DFT results

Crystal, Case, Functional, Remark, Result
wurtzite GaN, "(Mn_{Ga} + F_{N}) complex, charge +2, spin 2, about Cs symmetry, nucleus: N with 1 Mn at 1.92 Å and 3 Ga at 1.97 to 1.98 Å, 1.92 Å from the atom with the most spin", PBEsol on HSE06 geometries, -, a_iso(¹⁴N) -1.83 MHz; dipolar hyperfine coupling T of ¹⁴N (A∥ = A_iso + 2T) -1.04 MHz; ¹⁴N nuclear quadrupole coupling constant 0.72 MHz; net unpaired spin inside the atomic Voronoi polyhedron 0.009 electrons
the reaction SiHC(CH3)(NCH3)2* → SiC(CH3)(NCH3)2* + H* on Co(0001), -, harmonic transition-state theory on r2SCAN+rVV10//rev-vdW-DF2, the same calculation in rev-vdW-DF2 missed its lab check on barriers; its magnetic state may differ from rev-vdW-DF2's, log10 of the forward rate constant in s⁻¹ at 200 °C 12.2; log10 of the forward rate constant in s⁻¹ at 300 °C 12.4; log10 of the forward rate constant in s⁻¹ at 400 °C 12.5; base-10 logarithm of the per-site reverse rate constant in s⁻¹ at 300 °C and unit coverages 4.3